{"compound": "a free-standing (100) film of 8 cation layers cut from anatase (I41/amd) TiO2", "system": "2×1 cell, with 4 × (O replaced by NH) on each face per 72 Å² cell", "method": "one-shot HSE06 on r2SCAN+rVV10 orbitals and geometries", "remark": "not checked against measurements; these methods wrongly put other TiO2 phases below rutile", "energy relative to the bulk rutile (P42/mnm) phase and free NH3 and H2O at 0 K [meV per cation]": 324.8, "energy of the parent bulk crystal relative to bulk rutile (P42/mnm) [meV per cation]": -90.5}